Calculated properties

Q: What does GGA-PBEsol give for Ir_Sb (3-fold site) in Sb4Te3 (R-3m, No. 166) (on 1 of 16 sublattice sites)?
A: The substitution energy is 0.83 eV.

Q: What does HSE06 give for Au_Pd in Al3Cu2PdZr2Sc (Amm2, No. 38) (on 1 of 4 sublattice sites) (remark: doubtful: it includes the strain energy of another functional's geometry)?
A: The substitution energy is 0.76 eV.

Task: estimate the WC result for Ga_Mg in MgBaH4 (Cmcm, No. 63) (on 1 of 8 sublattice sites) (remark: doubtful: it includes the strain energy of another functional's geometry).
Answer: substitution energy 2.07 eV

Q: What does r2SCAN+rVV10+SOC give for Sn_Ge in HgAg2GeSSe3 (Cm, No. 8) (on 1 of 4 sublattice sites) (remark: doubtful: it includes the strain energy of another functional's geometry)?
A: The substitution energy is -0.23 eV.